DFT results

When L12 Cu3Ag is calculated with r²SCAN, the computed energy gap is 0.00 eV.